Calculated properties

LAK on r2SCAN geometries run on a-InGaZnO4 model prepared by cooling at 3 K/ps, Zn atom (neighbours O at 1.91, 1.94, 1.95 and 2.12 Å; H at 1.82 Å; nearest metal In at 3.22 Å; 1.82 Å from the defect) at interstitial H (charge 0; as H on metal; nearest metals Zn at 1.8 Å, Ga at 2.7 Å, Zn at 2.8 Å, Ga at 3.1 Å and Ga at 3.2 Å) (remark: a learned potential made the glass; the isotropic part lacks core polarization; this form is never the stable one in HSE06) finished: isotropic ⁶⁷Zn hyperfine coupling constant = -63.6 MHz, principal ⁶⁷Zn hyperfine coupling constant of smallest magnitude = -42.5 MHz, ⁶⁷Zn hyperfine principal value (intermediate in magnitude) = -68.7 MHz, ⁶⁷Zn hyperfine tensor eigenvalue of greatest magnitude = -79.7 MHz